First-principles data

Within r²SCAN+rVV10, the (20-1) surface of Ba5P5I3 [C2/m] (ending in 2 I over I) is found to have a tensile surface stress averaged over directions of 0.1 N/m.
A chemically disordered alloy of Cu2CdSnSeS3 [I-42m] was studied in r²SCAN, where its mean nearest neighbour distances (Cu–Se) equals 2.45 Å, its mean nearest neighbour distances (Cu–S) equals 2.31 Å, its mean nearest neighbour distances (Cd–Se) equals 2.64 Å, its mean nearest neighbour distances (Cd–S) equals 2.55 Å, its mean nearest neighbour distances (Sn–Se) equals 2.55 Å and its mean nearest neighbour distances (Sn–S) equals 2.45 Å.
N on C's site next to interstitial H in C [Fd-3m] was studied in HSE, where its net spin moment (charge +1) equals 1 μB and its net spin moment (charge 0) equals 0 μB.
Within HSE, a chemically disordered alloy of Mo0.119W0.881S2 [P63/mmc] is found to have a gaps to the conduction edge at other points (K) of 1.64 eV.
A chemically disordered alloy of V0.375Ti0.625O2 [Pbca] was studied in r²SCAN, where its mean nearest neighbour distances (Ti–O) equals 1.96 Å and its mean nearest neighbour distances (V–O) equals 1.94 Å.
An antimony interstitial in monoclinic BaSb2Se4 [P21/c] (growth conditions giving the lowest defect formation energy) was studied in r²SCAN+rVV10 with HSE06 band edges (remark: further charges may be stable), where its formation energy with Fermi level at valence band top (charge +3) equals -0.30 eV, its formation energy with Fermi level at valence band top (charge +2) equals 0.53 eV, its formation energy with Fermi level at valence band top (charge +1) equals 1.07 eV, its formation energy with Fermi level at valence band top (charge 0) equals 2.15 eV and its formation energy with Fermi level at valence band top (charge -1) equals 3.10 eV.
Within PBE0, an oxygen interstitial paired with a silicon-site vacancy in beta-Si3N4 [P63/m] (remark: the host may rearrange around v_Si–O_i(-5); v_Si–O_i(-5) may not be converged; the host may rearrange around v_Si–O_i(-6); v_Si–O_i(-6) may not be converged; v_Si–O_i can rearrange into a lower defect) is found to have a transition level above valence band (-5/-6) of 4.64 eV.
A (100) slab of orthorhombic MgBa3GeN4 [Pnna] (terminated by 2 Ba over 2 N and 2 N) was studied in r²SCAN (remark: The ionisation energy lies outside the usual range, so it may be wrong), where its outer atoms move out from slab middle (Ba) equals 0.43 Å.
An oxygen interstitial in kieserite (MgSO4·H2O) was studied in r²SCAN with HSE06 band edges, where its transition level above valence band (-1/-2) equals 4.33 eV and its transition level below conduction band (-1/-2) equals 3.35 eV.
Within r²SCAN, a neutral zinc-site vacancy in hexagonal yttrium zinc phosphide (YZn3P3) [P63/mmc] (under Zn-rich growth conditions, lattice site 4f (1/3, 2/3, 0.63)) is found to have a unrelaxed formation energy of 1.79 eV and a change of net moment of 0.0 μB.
The (001) surface of V5CrSi2 [P-4m2] (ending in half a plane of V over V2Si) was studied in r²SCAN, where its tensile surface stress averaged over directions equals 2.1 N/m.
Within HSE, a (001) slab of monoclinic strontium vanadium oxide (SrVO3) [P21/m] (terminated by O over Sr, from the bulk band edges) is found to have an ionization energy of 4.69 eV.
The (100) surface of TiCuGe [Pnma] (ending in Ti over Cu) was studied in r²SCAN, where its surface energy equals 1.99 J/m2.
Ni on Ta's site in Ta2Ni3S8 [Pbam] was studied in r²SCAN with HSE06 band edges, where its unpaired electrons (charge 0) equals 1 and its unpaired electrons (charge -1) equals 0.00.
Within r²SCAN+rVV10, a (10-14) slab of rhombohedral PbSb2Te4 [R-3m] (terminated by a half layer of Pb over Te, from the bulk band edges) is found to have an electron affinity of 4.03 eV.
Within HSE, a (01-12) slab of trigonal barium gallium zirconium oxide (Ba3Ga2ZrO8) [P-3m1] (terminated by O (out of BaO2) over BaO and Ga, from the bulk band edges) is found to have an ionization energy of 6.15 eV.